Simulation summary

1. C2/c Bi₂Se₃O₁₀ (100) on top of F4̄3m BeS (100): r2SCAN+rVV10 with HSE06 band edges VBO (Bi₂Se₃O₁₀ − BeS) -2.16 eV, CBO (Bi₂Se₃O₁₀ − BeS) -1.55 eV
2. Fm3̄m Ag (111) on P6₃mc ZnS (0001)A [4H polytype]: r2SCAN+rVV10 (remark: this method failed a lab check: work of separation) interface separation energy 0.895 J m-2
3. Pnnm InS (100) on F4̄3m AlP (110): r2SCAN+rVV10 interface separation energy 0.749 J m-2, d_min (film–substrate) 2.25 Å, dipole-induced potential shift at the interface 0.0847 eV
4. P6₃/mmc CaIn₂P₂ (101̄0) on top of F4̄3m GaAs (110): r2SCAN+rVV10 with HSE06 band edges VBO (CaIn₂P₂ − GaAs) 1.48 eV, CBO (CaIn₂P₂ − GaAs) 1.32 eV
5. SnSe/SnS₂ bilayer: r2SCAN+rVV10 with HSE06 band edges (remark: unreliable, as it has next to no gap; this method failed a lab check: barrier for holes) VBO (SnS₂ − SnSe) -2.02 eV
6. Im3̄m Li (111) on Fm3̄m CoSi₂ (111): r2SCAN+rVV10 interface separation energy 2.45 J m-2, d_min (film–substrate) 2.41 Å, contact potential difference Φ(Li) − Φ(CoSi₂) -2.31 eV
7. a-SiO₂/a-HfO₂ interface with Ba–Gd oxide interlayer (cation ratio 75:25): r2SCAN (remark: a learned potential made the glass) threshold voltage shift -1.00 V, thickness gain 3.06 Å, energy per cation with respect to the bulk crystalline oxide -1.15 eV
8. Fm3̄m Al (100) on I4/mmm TaNi₂ (001): r2SCAN+rVV10 interface separation energy 4.07 J m-2, d_min (film–substrate) 2.30 Å, contact potential difference Φ(Al) − Φ(TaNi₂) -0.892 eV
9. PtTeS/MoₓW₁₋ₓSe₂ (x = 0.75) bilayer: r2SCAN+rVV10 with HSE06 band edges CBO (PtTeS − Mo₀.₇₅W₀.₂₅Se₂) -1.36 eV
10. P4̄m2 InGaSb₂ (112) [zincblende (110)] on Fm3̄m HfO₂ (110): r2SCAN+rVV10 interface separation energy 0.924 J m-2, d_min (film–substrate) 1.84 Å, dipole-induced potential shift at the interface 1.71 eV
11. La contact on Cd₂SeTe (110): r2SCAN interface energy E_int -4.26 J m-2
12. Fd3̄m LiGa (111) on Im3̄m Mo (110), coincidence cell 3: r2SCAN+rVV10 interface separation energy 2.82 J m-2, d_min (film–substrate) 2.54 Å, contact potential difference Φ(LiGa) − Φ(Mo) -1.58 eV
13. Hf₂C (P4₂/mnm, tetragonal): r2SCAN ΔHf -0.70 eV per atom
14. P-31c Ti6O(0001) on Immm CsS(010): r2SCAN+rVV10 with HSE06 band edges (remark: this method failed a lab check: a barrier's change between two metals on one substrate) Schottky barrier Φn 2.34 eV, Schottky barrier Φp 0.368 eV
15. Fm3̄m Au (100) on P4/nmm SmSF (001): r2SCAN+rVV10 d_min (film–substrate) 2.48 Å, dipole-induced potential shift at the interface 0.0133 eV
16. Zn₂AsI (I4̄2d, tetragonal): r2SCAN+rVV10 ΔHf -0.38 eV per atom
17. C2/m Nb₆C₅ (111̄) contact on P2₁2₁2₁ BaGeO₃ (001), coincidence cell 2: r2SCAN+rVV10 with HSE06 band edges (remark: this method failed a lab check: a barrier's change between two metals on one substrate) Schottky barrier Φn 0.504 eV, Schottky barrier Φp 5.00 eV
18. Cd3Ti on amorphous SiO2: r2SCAN with HSE06 band edges (remark: a learned potential made the glass; doubtful) Schottky barrier Φp 5.53 eV
19. FeSi-type RuSi: r2SCAN ΔHf -0.65 eV per atom [lab value: RuSi (phase not stated): formation enthalpy = -84.098 kJ/mol, or -0.43581 eV/atom]
20. P63/mmc V2AlC(0001) on F-43m GaN(110): r2SCAN+rVV10 (remark: this method failed a lab check: work of separation) interface separation energy 3.50 J m-2
21. Fm3̄m CrN (100) on Fm3̄m GeTe (100): r2SCAN+rVV10 interface separation energy 0.979 J m-2, d_min (film–substrate) 2.81 Å, dipole-induced potential shift at the interface 0.0853 eV
22. R3̄m KPrO₂ (0001) on top of P6₃mc ZnO (101̄0): r2SCAN+rVV10 with HSE06 band edges (remark: 4f levels left out) VBO (KPrO₂ − ZnO) 1.85 eV, CBO (KPrO₂ − ZnO) 4.35 eV
23. I4̄2d ZnSiAs₂ (110) on top of C2/m HgCdO₂ (111̄): r2SCAN+rVV10 with HSE06 band edges VBO (ZnSiAs₂ − HgCdO₂) 1.10 eV, CBO (ZnSiAs₂ − HgCdO₂) 0.947 eV
24. Pm3̄m RuAl (100) contact on C2/c Bi₂Se₃O₁₀ (111̄): r2SCAN+rVV10 with HSE06 band edges (remark: this method failed a lab check: a barrier's change between two metals on one substrate) Schottky barrier Φn 1.27 eV, Schottky barrier Φp 3.42 eV
25. P3̄m1 BaMg₂P₂ (101̄1) on I4̄2d AgGaSe₂ (110), coincidence cell 2: r2SCAN+rVV10 interface separation energy 0.675 J m-2, d_min (film–substrate) 2.38 Å, dipole-induced potential shift at the interface -2.00 eV
26. Fd3̄m La₂Hf₂O₇ (110) on F4̄3m YNiSb (110): r2SCAN+rVV10 interface separation energy 0.942 J m-2, d_min (film–substrate) 1.99 Å, dipole-induced potential shift at the interface -0.989 eV
27. YCu₄Al₂ (I4/mmm, tetragonal): r2SCAN (remark: the crystal is unstable) energy liberated by reaction with solid Al 1.10 eV per Al atom
28. Sc contact on Si (001): r2SCAN with HSE06 band edges Schottky barrier Φn 0.184 eV, Schottky barrier Φp 0.935 eV [lab value: Sc on Si: Schottky barrier for electrons = 0.3 eV (lightly doped n-type, diode saturation current); Sc on Si (amorphous, a-Si:H): Schottky barrier for holes = 0.97 eV (film, hydrogenated amorphous Si, p-type, no intentional insulating layer, dark I-V)]
29. I-42d MgGeP2(110) on P-3m1 SnS2(0001): r2SCAN+rVV10 with HSE06 band edges VBO (MgGeP₂ − SnS₂) 0.934 eV, CBO (MgGeP₂ − SnS₂) 0.736 eV
30. Pm3̄m HoTl (111) on Fm3̄m Au (111): r2SCAN+rVV10 interface separation energy 3.07 J m-2, d_min (film–substrate) 2.73 Å, contact potential difference Φ(HoTl) − Φ(Au) -2.29 eV
31. Ti₂AsTe₂ bilayer: r2SCAN+rVV10 out-of-plane interlayer stiffness 49.0 GPa/nm, shear stiffness per unit area 17.6 GPa/nm, vertical separation Δz from the lower layer's top atom to the upper layer's bottom atom 3.35 Å
32. Cmc2₁ WP₂ (010) on Pm3̄m YAg (100): r2SCAN+rVV10 interface separation energy 3.14 J m-2, d_min (film–substrate) 2.61 Å, contact potential difference Φ(WP₂) − Φ(YAg) 1.75 eV